Calculated properties

We ran DFT-HSE06 on Ge$_{3}$ZnS$_{3}$Se (space group R3m) and found that its theoretical band gap is 0.20 eV.